Calculated properties

rSCAN gives Hf<sub>3</sub>N<sub>6</sub>RuZr<sub>2</sub> (space group P3m1, no. 156) (remark: doubtful: it includes the strain energy of another functional's geometry) an E<sub>f</sub> of -1.47 eV atom⁻¹.